Calculated properties

Np2Rh2In (100) surface [P4/mbm, No. 127], 7.5 Å thin film / MACE-MPA-0 (machine-learned potential) / γ_surf: 1.31 J m-2